{"compound": "BiAl₂Te₃", "space_group": "#164", "method": "r2SCAN+D4", "magnetization M [μ_B/atom]": 0.00}
{"compound": "Ag₂PdPtS₄", "space_group": "#55", "method": "r²SCAN", "magnetization M [μ_B/atom]": 0.00}